Simulation summary

| Formula | Symmetry | Case | Method | Remark | Result |
|---|---|---|---|---|---|
| PuSi | No. 62 | - | DFT-HSE06 | - | density of states within about 0.4 eV of the Fermi energy 0.315 states/eV per atom; spin polarization ratio near the Fermi energy 14.95 %; maximum local spin moment 5.075 Bohr magnetons |
| kyanite (Al2SiO5) | - | Ru_Al (site 1 of 4), 1/8 substitution | LAK | - | calculated HOMO-LUMO energy gap ΔE_HL 1.028 eV |
| SrIr2In2 (100) surface | No. 129 | slab thickness = 6.7 Å | DFT-HSE06 | - | density of states within about 0.2 eV of the Fermi energy 0.420 states/eV per atom |
| TiWB2 | No. 26 | - | MS-PBEl | doubtful: it includes the strain energy of another functional's geometry | formation energy -0.76 eV per atom |
| SnSi2Ge6C | No. 8 | - | DFT-r2SCAN | - | formation energy 0.24 eV per atom |
| Zr5ZnSn3 | No. 193 | Al_Zn, 1/4 substitution | DFT-PBEsol | - | density of states within about 0.4 eV of the Fermi energy 0.685 states/eV per atom |
| Mn2SnS4 | No. 65 | N_S (5-fold site), 1/16 substitution | DFT-r2SCAN | doubtful | net spin magnetisation per cell 0.068 Bohr magnetons; maximum local spin moment 4.386 Bohr magnetons |
| chalcopyrite AgAlSe2 | - | Pd_Ag, 1/10 substitution | MACE-MPA-0+D3(BJ) (machine-learned potential) | - | ΔE_sub 0.59 eV |
| HfVGaN | P-3m1 | neutral N vacancy (next to 6 V), 32-atom cell | PBEsol+DMFT | - | largest paramagnetic-state d-shell local moment at long times 0.277 Bohr magnetons; largest instantaneous d-shell magnetic moment 1.862 Bohr magnetons |
| LaIrGe | P63/mmc | (11-20) surface, 8.5 Å film | PET-OMAD-S (machine-learned potential) | - | surface formation energy 1.18 J m⁻² |
| CaScCuSe3 | P21/m | - | DFT-PBEsol | without LO-TO splitting | highest optical phonon frequency at Γ 272 cm⁻¹ |
| Nb3AlC2N2 | P3m1 | neutral N vacancy (next to 3 Al and 1 Nb), 32-atom cell | DFT-r2SCAN | - | mean outward relaxation of the nearest neighbours around the defect -0.018 angstrom; largest displacement of a host atom 0.128 angstrom |